First-principles data

Q: What does r2SCAN+rVV10 give for the (0 0 1) face of calcium ruthenium oxide CaRuO<sub>3</sub> [Pnma, #62] (d<sub>slab</sub> = 7.9 Å) (remark: doubtful: the result may have an error that comes from the set-up or the analysis)?
A: The largest atomic spin magnetic moment is 1.253 μ_B.

Task: estimate the r2SCAN result for Fe incorporated on the Ga sublattice (Fe<sub>Ga</sub>) in TlSe-type InGaTe<sub>2</sub> (1/8 substitution).
Answer: largest atomic spin magnetic moment 3.548 μ_B